First-principles data

r²SCAN+rVV10 gives (Li, P) co-doped layered hexagonal GaN with 8.33% Li and 8.33% P on the cation sites, layers held flat (relaxed lattice parameters and positions (zero stress), one Ga₄₀Li₄P₄N₄₈ SQS, no configurational averaging) a mean q_B(Ga) of 1.70 e, a mean q_B(Li) of 0.87 e, a mean q_B(P) of 3.34 e and a mean q_B(N) of -1.76 e.
r²SCAN+rVV10 gives rock salt-type GaN:Ca,Ge (4.17% Ca, 4.17% Ge, relative to all cations) (relaxed lattice parameters and positions (zero stress), one Ga₄₄Ca₂Ge₂N₄₈ SQS, no configurational averaging) a mean q_B(Ga) of 1.75 e, a mean q_B(Ge) of 2.11 e, a mean q_B(Ca) of 1.43 e and a mean q_B(N) of -1.75 e.